DFT results

According to rev-vdW-DF2, C2SiGe3 [Imm2] has a density of states within about 0.2 eV of the Fermi level of 0.163 states/eV per atom. According to r2SCAN meta-GGA, bismuth oxyselenide [Immm] has a calculated smallest direct gap of 1.480 eV. At the DFT (PBEsol) level, Ag2ZnPbSe4 [I-4] shows a lowest optical phonon at the zone centre (negative if imaginary) of 27.54 cm⁻¹. Experiment gives unstrained BaO (Fm-3m) a band gap of 3.8 eV. According to HSE06 hybrid DFT, NiAs-type barium oxide [P63/mmc] (-2% isotropic strain within the (11-20) plane) has a calculated band gap of 3.79 eV.